{"formula": "CaOBr", "sg": "C2/m, monoclinic", "case": "free-standing 2D crystal, 2 ML", "xc": "LDA", "m_h* (harmonic average over directions) [m₀]": 0.844}
{"formula": "Al2PSb", "sg": "Fdd2", "xc": "PBEsol", "m_h* (harmonic average over directions) [m₀]": 0.296}
{"formula": "Ca3Ga2P4", "sg": "C2/c", "xc": "r2SCAN+D3(BJ)", "m_h* (harmonic average over directions) [m₀]": 0.321}
{"formula": "CoAsO4", "sg": "C2/m", "case": "sheet, 1 layer", "xc": "rVV10", "remark": "doubtful", "m_h* (harmonic average over directions) [m₀]": 3.825}
{"formula": "La2Ti2O7", "sg": "C2/m, monoclinic", "xc": "r2SCAN", "remark": "doubtful", "m_h* (harmonic average over directions) [m₀]": 1.615}
{"formula": "AsSCl", "sg": "P3m1, trigonal", "xc": "PBEsol+D3", "m_h* (harmonic average over directions) [m₀]": 0.883, "G_H [GPa]": 22.86, "Young's modulus (Voigt–Reuss–Hill average) [GPa]": 57.53, "stiffness matrix element C11 [GPa]": 104.2, "stiffness matrix element C12 [GPa]": 33.22, "stiffness matrix element C13 [GPa]": 19.08}
{"formula": "Tl2GeF6", "sg": "Fm-3m, cubic", "xc": "PBEsol", "m_h* (harmonic average over directions) [m₀]": 1.223, "G_H [GPa]": 6.59, "Young's modulus (Voigt–Reuss–Hill average) [GPa]": 18.04, "stiffness matrix element C11 [GPa]": 31.54, "stiffness matrix element C12 [GPa]": 18.45}
{"formula": "Sr3BeN2O", "sg": "P4/mmm, tetragonal", "xc": "r2SCAN", "m_h* (harmonic average over directions) [m₀]": 0.745}
{"formula": "In3Ga3Se4Te2", "sg": "Cm, monoclinic", "case": "free-standing 2D crystal, 2 ML", "xc": "LDA", "m_h* (harmonic average over directions) [m₀]": 2.054}
{"formula": "Ca3S5O", "sg": "Imm2, orthorhombic", "xc": "r2SCAN", "m_h* (harmonic average over directions) [m₀]": 2.623}
{"formula": "Li2TeCl6", "sg": "P-31m, trigonal", "case": "free-standing 2D crystal, 1 monolayer", "xc": "PBEsol+D3(BJ)", "m_h* (harmonic average over directions) [m₀]": 3.097}
{"formula": "CsRbAgAuSSe", "sg": "P1", "xc": "HSE06", "remark": "doubtful: two programs disagree under PBEsol", "m_h* (harmonic average over directions) [m₀]": 0.885}
{"formula": "NiTaO4", "sg": "I41md, tetragonal", "xc": "N12-SX", "m_h* (harmonic average over directions) [m₀]": 1.640, "max. atomic spin moment m_s [μB]": 0.905}
{"formula": "SrMg5Se5S", "sg": "Cm, monoclinic", "xc": "r2SCAN", "m_h* (harmonic average over directions) [m₀]": 0.479, "enthalpy of mixing ΔH_mix from the C2/m end members SrMg5Se6 and SrMg5S6 [meV/atom]": 6.697}
{"formula": "Zn3CdHg2S6", "sg": "P1", "xc": "r2SCAN", "m_h* (harmonic average over directions) [m₀]": 0.358, "G_H [GPa]": 23.73, "Young's modulus (Voigt–Reuss–Hill average) [GPa]": 63.75, "enthalpy of mixing ΔH_mix from the Cmc21 end members Cd2HgS3 and Zn2HgS3 [meV/atom]": 4.775, "ν (Hill average)": 0.343, "longitudinal sound velocity v_l (polycrystalline) [km s⁻¹]": 4.228}
{"formula": "CsKAgSb", "sg": "Ama2, orthorhombic", "xc": "PBEsol", "remark": "doubtful", "m_h* (harmonic average over directions) [m₀]": 2.737}